Simulation summary

Task: estimate the r2SCAN result for CdCu₂GeSe₂S₂ (space group Fmm2) (1 + 1 superlattice).
Answer: reciprocal of the direction-averaged inverse hole effective mass 0.455 m₀

Q: What does PBEsol give for SrCaPt4Sb4 (space group P4/nmm) (2 + 2 superlattice)?
A: The average volume per atom is 22.7 Å^3/atom.

Q: What does PBEsol give for PtV₅ (space group Cmmm)?
A: The density of states within about 0.4 eV of the Fermi energy is 0.874 states/eV per atom.

Q: What does SOGGA give for GaFeCr₂ (space group Immm)?
A: The computed band gap is 0.00 eV.

Q: What does r2SCAN give for AuAgTi₆ (space group Pm3̄) (1 + 1 superlattice)?
A: The ρ_calc is 7.401 g/cm³, the average distance from each atom to its closest neighbor is 2.615 Å, the lattice parameter along the a axis is 5.102 Å, the mean bond length at the Au site for 12-fold coordination is 2.849 Å and the mean bond length at the Ag site for 12-fold coordination is 2.856 Å.

Task: estimate the PET-OMat-S (machine-learned potential) result for Mo₂TiTaNb₃ (space group R3m) (1 + 1 superlattice).
Answer: G_H 31.03 GPa, Young's modulus (Voigt–Reuss–Hill average) 88.00 GPa, max. Γ phonon freq. (computed cell) 226.3 cm^-1, Voigt-Reuss-Hill Poisson ratio ν_VRH 0.418, longitudinal wave velocity of the polycrystalline aggregate 4.789 km s⁻¹ and isotropic aggregate V_S 1.797 km s⁻¹

Task: estimate the PBEsol+DMFT result for Ti4CrWAl2Ga2 (space group P2/m) (2 + 2 superlattice).
Answer: max. long-lived d moment (PM state) 3.669 μ_B and maximum instantaneous local moment of a d shell 3.882 μ_B

Q: What does PBEsol give for BiHgSr (space group P6₃mc)?
A: The ρ_calc is 8.983 g/cm³, the average distance from each atom to its closest neighbor is 3.178 Å, the lattice parameter along the a axis is 5.227 Å, the c-axis length is 7.768 Å and the mean bond length at the Hg site for 3-fold coordination is 3.042 Å.

Q: What does PET-OMat-S (machine-learned potential) give for ordered Mg₀.₅Hg₀.₅S (space group I4̄2d)?
A: The average volume per atom is 24.9 Å^3/atom.

Q: What does PBEsol+DMFT give for MoCoRhGa (space group P4/mmm) (2 + 2 superlattice)?
A: The max. long-lived d moment (PM state) is 0.433 μ_B, the maximum instantaneous local moment of a d shell is 1.802 μ_B and the mass enhancement m*/m is 1.554.

Task: estimate the HSE06 result for PdGa (space group Pm-3m).
Answer: computed band gap 0.00 eV

Q: What does HSE06 give for Pd2Al (space group I4/mcm)?
A: The ΔH_f is -0.87 eV per atom.

Q: What does r2SCAN give for MnAl2Ga (space group P63/mmc) (remark: doubtful)?
A: The average volume per atom is 15.0 Å^3/atom.

Q: What does PBEsol give for Ir4Rh (space group I4/m)?
A: The average volume per atom is 14.0 Å^3/atom.

Task: estimate the EAM (force field) result for FeCo2Pt2Pd3 (space group P4/nmm) (2 + 2 superlattice).
Answer: G_H 60.87 GPa, Young's modulus (Voigt–Reuss–Hill average) 166.9 GPa, Voigt-Reuss-Hill Poisson ratio ν_VRH 0.371, longitudinal wave velocity of the polycrystalline aggregate 4.676 km s⁻¹, isotropic aggregate V_S 2.119 km s⁻¹ and Debye temperature derived from elastic moduli 298.6 K

Task: estimate the PBEsol result for Mg₂PbSnSe₂Te₂ (space group P3m1) (2 + 2 superlattice).
Answer: average volume per atom 30.9 Å^3/atom

Task: estimate the MACE-MPA-0 (machine-learned potential) result for TiGeO₄ (space group P2₁) (2 + 2 superlattice).
Answer: average volume per atom 19.0 Å^3/atom

Task: estimate the PET-OMat-S (machine-learned potential) result for CrVB₂ (space group Amm2) (1 + 1 superlattice).
Answer: average volume per atom 8.7 Å^3/atom

Task: estimate the r2SCAN result for AlAgCo₂ (space group P4/mmm) (remark: doubtful: it relaxed to a cell whose proportions differ from the given one's by over 8%).
Answer: average volume per atom 13.3 Å^3/atom

Q: What does AM05 give for LaCuZn2Ge (space group Imm2)?
A: The density of states within about 0.4 eV of the Fermi energy is 0.386 states/eV per atom.

Task: estimate the LDA result for RuTiZrHfN₄ (space group P2/m) (1 + 1 superlattice) (remark: doubtful: it includes the strain energy of another functional's geometry).
Answer: ΔH_f -1.48 eV per atom

Q: What does r2SCAN give for tetragonal scheelite bismuth orthovanadate (space group I4₁/a)?
A: The onset of the high-absorption region (α ≥ 10/μm) is 2.522 eV, the R at 589 nm is 24.28 %, the refractive index at a wavelength of 589 nm is 2.943, the refractive index at a wavelength of 193 nm is 2.591 and the Im(ñ) at 193 nm is 1.794.
As measured, BiVO4 (phase not stated) has a refractive index of 2.45 (single crystal, at 670 nm, mean refractive index).

Task: estimate the HSE06 result for Rh₂VMn (space group P4/mmm) (3 + 3 superlattice) (remark: not the ground state; doubtful: it includes the strain energy of another functional's geometry).
Answer: ΔH_f -0.41 eV per atom

Q: What does HSE06 give for BiK₂SbS₂Te₂ (space group Pm) (1 + 1 superlattice) (remark: doubtful)?
A: The reciprocal of the direction-averaged inverse hole effective mass is 0.913 m₀.